{"formula": "Au2CaF12", "sg": "#5", "xc": "r2SCAN+rVV10", "mean Bader charge (Ca) [e]": 1.72, "mean Bader charge (Au) [e]": 2.21, "mean Bader charge (F) [e]": -0.51}